Task: estimate the an independent-particle absorption spectrum (r2SCAN, shifted to G0W0's gap) result for CsTaMoO$_6$ (space group No. 46).
Answer: Δn at 285 nm 0.388, optical constant n at 285 nm 2.81 and calculated energy of the absorption threshold above the fundamental gap 0.12 eV